DFT results

With MACE-MPA-0 (machine-learned potential), we obtain for Mg2BiCl in R3m a mean atomic volume of 28.0 Å3/atom.